single Sn atom on freestanding 1T-SnS2 monolayer with one S vacancy in the top S layer, adsorbed state reached from the upper face, periodic substrate layer of 47 atoms; r²SCAN+rVV10; highest filled level relative to the vacuum (on the atom's side): -5.85 eV; lowest empty level relative to the vacuum (on the atom's side): -4.94 eV
one Cu atom on free-standing monolayer 1T-SnS2 with two S vacancies, one in each face and as close as they can be, where it lands, in a periodic sheet of 46 atoms; r²SCAN+rVV10; highest filled level relative to the vacuum (on the atom's side): -5.83 eV; lowest empty level relative to the vacuum (on the atom's side): -5.41 eV